r²SCAN predicts that a (110)-oriented surface of Fe₅O₈ in C2/m, monoclinic (4.8 Å film) has a ⟨d_NN⟩ of 1.853 Å, a slab thickness d between the centres of the outermost atoms of 3.739 Å and a minimum nearest-neighbour distance of 1.743 Å.